Calculated properties

* Mo2NbTa4C7 [Cm], neutral point defect Mo_Ta (site 3 of 4), supercell size: 42 atoms, reference: pure elements: GAM (remark: doubtful: it includes the strain energy of another functional's geometry) formation energy 1.22 eV